Calculated properties

K4MnPtS4 [No. 15] / r2SCAN / magnetic moment: 0.00 μB/atom